DFT results

[HSE06 with spin-orbit coupling] Ca2PCl (Fd-3m): difference between the minimum direct gap and the fundamental gap (HSE06+SOC) = 0.00 eV